Task: estimate the HISS result for the (001) surface of AuSn2 in C2/c (10.7 Å film).
Answer: work function φ 4.41 eV

Q: What does PBEsol+D3(BJ) give for CdAl4SbAs3Se in Pm?
A: The calculated band gap Eg is 0.74 eV.

Q: What does HSE give for calcium aluminum telluride (CaAl2Te4) in P4/nbm?
A: The E_form is -0.93 eV per atom.

Task: estimate the PET-OMat-S (machine-learned potential) result for an Al dopant on a Ga site (Al_Ga) in Sr-Ga-Bi compound Sr5Ga2Bi in Fmmm (1 out of 8).
Answer: ΔE_sub 0.52 eV